Simulation summary

In2Al6AsSb7 (P3m1) by N12-SX → calculated maximum gap around the Fermi energy 0.625 eV, calculated energy of the lowest unoccupied state relative to the highest occupied state 0.625 eV
L12 Ni3Ge (111), film thickness 10.2 Å by DFT-r2SCAN → work function Φ 4.91 eV